Computed values

formula & case & method & remark & result \\
\hline
AlN (aluminum nitride) & $\mathrm{Be_{Al}}$ center, charge 0, spin 1/2, about C3v symmetry, nucleus: Al with 4 N at 1.87 to 1.90 Å, 1.89 Å from the atom with the most spin, mean of 3 alike & PBEsol on HSE06 geometries & the isotropic part lacks core polarization & isotropic ²⁷Al hyperfine coupling a -21.2 MHz; axial ²⁷Al hyperfine coupling b (A∥ = a + 2b) 0.78 MHz \\
the aqueous equilibrium [Au(C5H7O2)(H2O)] ⇌ [Au(C5H7O2)(OH)]⁻ + H⁺ & ligand, in any protonation state: acetylacetonate & ωB97M-V/SMD//B3LYP-D4 with 12 explicit outer waters & this method missed its lab check; the method's mean absolute error on like measurements is 1.6 log units & pKa at 25 °C 8.0; standard Gibbs energy of reaction at 25 °C 45.6 kJ/mol \\
amorphous oxide with a metal composition of In:Ga:Zn = 3:2:1 & O atom (neighbours Ga at 1.86 Å (which has 4 O), In at 2.16 Å (5 O), In at 2.46 Å (6 O); 2.06 Å from the defect) at an O vacancy (charge +2; the missing O was bonded to 2 In and 1 Ga; nearest metals Ga at 2.1 Å, In at 2.4 Å, In at 2.4 Å, In at 3.5 Å and Ga at 3.7 Å) & HSE06 ΔSCF on r2SCAN geometries & not checked against measurements; a learned potential made the glass; without the cell's charged background, about 0.2 eV higher per unit of positive charge & core-level O 1s binding-energy shift (relative to its element's mean in the defect-free film) 0.12 eV \\
bare Co(0001) & surface Co atom (bonded to 9 Co, and to As of the adsorbate; 0.1 Å above the adsorbate-free surface's top heavy atom) beside intact adsorbed AsH3, coverage 1.19 per nm² & RPBE ΔSCF on r2SCAN+rVV10 geometries & its lab check passed, but had no case like this; at best metastable, as a reacted form is lower; about the mean of a spin-split line & core-level Co 2p3/2 binding-energy shift (relative to the substrate's own line) -0.04 eV \\